Simulation summary

When the (11-20) surface of rhombohedral AuCrTe2 (space group R-3m) (t_film = 5.9 Å) is calculated with GGA-PBEsol, the net magnetic moment μ is 0.8 Bohr magnetons per atom.
When MgAg2SnSe4 (space group I-42m) is calculated with rVV10, the calculated energy of the lowest unoccupied state relative to the highest occupied state is 0.000 eV.
We ran HSE06 hybrid DFT on the (10-10) surface of hexagonal CoMoAs2 (space group P63/mmc) (t_film = 5.9 Å) (remark: doubtful: it includes the strain energy of another functional's geometry) and found that its specific surface energy is 1.8 J/m².
We ran DFT-LDA on monoclinic ordered Ta1.5Nb1.5S4 (space group Pm) (remark: doubtful: it includes the strain energy of another functional's geometry) and found that its alloy formation enthalpy from the P63/m parent compounds Nb3S4 and Ta3S4 is -3.983 meV/atom.
We ran r2SCAN meta-GGA on neutral interstitial Al (Al_i) in trigonal ordered Hf0.5Zr1.5AlC (space group P3m1) (supercell of 32 atoms) and found that its largest displacement magnitude among host-lattice atoms is 0.918 Å.
We ran LAK on tetragonal SrGaAlS4 (space group P4/nbm) (remark: doubtful: it includes the strain energy of another functional's geometry) and found that its ΔEf is -1.6 eV per atom.
We ran r2SCAN meta-GGA on a Pb substitutional on Ta (PbTa) (site 2 of 5) in orthorhombic Ta11Nb (space group Cmmm) (4.55% Pb substitution) and found that its a-axis lattice constant is 4.692 Å, its cell parameter along the b axis is 14.10 Å, its unit-cell edge length c is 6.638 Å, its mean distance between the dopant and its 8 nearest neighbours is 3.000 Å and its per-atom volume change ΔV/V0 is 1.347 %.
When the (110) surface of tetragonal ordered Sc0.5In0.25Al0.25N (space group P4/mmm) (t_film = 4.4 Å) is calculated with GGA-PBEsol, the IP is 3.9 eV.
When the (100) surface of YPd3Au4 (space group Immm) (9.9 Å film) is calculated with r2SCAN meta-GGA, the density of states within about 0.2 eV of the Fermi energy is 0.349 states/eV per atom.
When Ti4HfGe3 (space group I4/mcm) is calculated with GGA-PBEsol, the volume per atom is 16 Å^3/atom.
When a Pb substitutional on Ga (PbGa) (site 1 of 2) in tetragonal MgScGa6 (space group P4/mmm) (site fraction 1/24) is calculated with HSE06 hybrid DFT (remark: doubtful: it includes the strain energy of another functional's geometry), the substitutional energy is 0.7 eV.
When a neutral Sr vacancy in SrRhGe3 (space group I4mm) (25-atom cell, from the pure elements) is calculated with DFT-LDA (remark: doubtful: it includes the strain energy of another functional's geometry), the E_form is 4.4 eV.
We ran optPBE-vdW on the (100) surface of La3AuAg3 (space group Imm2) (7.4 Å film) and found that its density of states within about 0.2 eV of the Fermi energy is 0.991 states/eV per atom.
We ran r2SCAN+rVV10 on orthorhombic LaNiAu2 (space group Cmcm) and found that its volume per atom is 19 Å^3/atom.
We ran PET-MAD-S 1.6 (machine-learned potential) on a neutral Pt-on-S antisite (site 1 of 4) in a sheet of SnPt3S8 (36-atom cell, from the pure elements) and found that its E_form is 2.4 eV.
We ran HSE06 hybrid DFT on the (11-20) surface of BaBePH (space group P3m1) (9.9 Å film) and found that its calculated band gap Eg is 2.1 eV.